Simulation summary

With r2SCAN+rVV10, we obtain for the reaction Ru(dmbd)(CO)3 → Ru(dmbd)(CO)2* + CO (Ru(dmbd)(CO)3 = tricarbonyl(2,3-dimethylbutadiene)ruthenium) on hydroxylated m-HfO2(-111) (2.3 terminal OH/nm², 2.3 bridging OH/nm²) (lateral cell area: 1.31 nm²) a length of the new Ru-O bond in the product of 2.26 Å.